Simulation summary

Crystal & Space group & System & Method & E(0/3−) - E$_{VBM}$ [eV] & E$_{CBM}$ - E(0/3−) [eV] & E(3−/4−) - E$_{VBM}$ [eV] & E$_{CBM}$ - E(3−/4−) [eV] \\
\hline
ordered Hf$_{0.875}$Zr$_{0.125}$O$_{2}$ & P-1 & Vac$_{Hf}$, crystallographic site 2i, (x, y, z) = (0.33, 0.09, 0.97) & r2SCAN with HSE06 band edges & 1.79 & 3.79 & 2.00 & 3.59 \\